Simulation summary

Zn₈In₈SbP₇S₈ [P1, triclinic], gap: HSE06, wavelength: 589, thickness: 500 by DFT-r2SCAN → computed Kane energy of the transition across the least direct gap 2.55 eV
ordered Mg₀.₂₅Zn₀.₇₅O [Cm, monoclinic], gap: HSE06, wavelength: 589, thickness: 500 by DFT-r2SCAN → computed Kane energy of the transition across the least direct gap 3.23 eV
InGa₂Te₃ [C2/m, monoclinic], gap: HSE06, wavelength: 589, thickness: 500 by DFT-r2SCAN → computed Kane energy of the transition across the least direct gap 0.48 eV
ScVO₃ [Ibca, orthorhombic], gap: HSE06, wavelength: 589, thickness: 500 by r2SCAN+U → computed Kane energy of the transition across the least direct gap 0.00 eV
TaBO4 [I41/amd], gap: G0W0, wavelength: 589, thickness: 500 by DFT-r2SCAN → computed Kane energy of the transition across the least direct gap 0.10 eV
Al₄Ge₂O₈(OH)F₃ [Pc, monoclinic], gap: HSE06, wavelength: 589, thickness: 500 by DFT-r2SCAN → computed Kane energy of the transition across the least direct gap 0.44 eV
Ca₈HgZnFe₆Si₁₆O₄₈ [C2, monoclinic], gap: HSE06, wavelength: 589, thickness: 500 by r2SCAN+U → computed Kane energy of the transition across the least direct gap 0.00 eV
Sc₂TiO₅ [Cmc2₁, orthorhombic], gap: HSE06, wavelength: 589, thickness: 500 by DFT-r2SCAN → computed Kane energy of the transition across the least direct gap 0.34 eV
RbLuO2 [R-3m], gap: HSE06, wavelength: 589, thickness: 500 by DFT-r2SCAN → computed Kane energy of the transition across the least direct gap 2.54 eV
MgCd2S3 [Cmc21], gap: HSE06, wavelength: 450, thickness: 500 by DFT-r2SCAN → computed Kane energy of the transition across the least direct gap 8.80 eV
InNbO3 [R-3], gap: HSE06, wavelength: 589, thickness: 500 by DFT-r2SCAN → computed Kane energy of the transition across the least direct gap 0.00 eV
SrZnO2 [Pnma], gap: HSE06, wavelength: 589, thickness: 500 by DFT-r2SCAN → computed Kane energy of the transition across the least direct gap 1.69 eV
calcium hexafluoroplatinate (CaPtF₆) [R3̄, rhombohedral], gap: HSE06, wavelength: 589, thickness: 500 by DFT-r2SCAN → computed Kane energy of the transition across the least direct gap 0.00 eV
CsTlO [C2/m, monoclinic], gap: HSE06, wavelength: 589, thickness: 500 by DFT-r2SCAN → computed Kane energy of the transition across the least direct gap 0.56 eV
potassium metatitanate (K₂TiO₃) [Cmcm, orthorhombic], gap: HSE06, wavelength: 589, thickness: 500 by DFT-r2SCAN → computed Kane energy of the transition across the least direct gap 0.42 eV
CaGaO(BO₃) [Ccc2, orthorhombic], gap: HSE06, wavelength: 589, thickness: 500 by DFT-r2SCAN → computed Kane energy of the transition across the least direct gap 0.13 eV